First-principles data

We ran DFT (LDA) on Cu₈Ag₄Ni₃Co (space group P3m1, no. 156) (remark: doubtful: it includes the strain energy of another functional's geometry) and found that its formation energy is 0.24 eV/atom. We ran rSCAN on ZnK₃Cs₃Se₄ (space group P6₃mc, no. 186) (remark: doubtful: it includes the strain energy of another functional's geometry) and found that its formation energy is -1.21 eV/atom.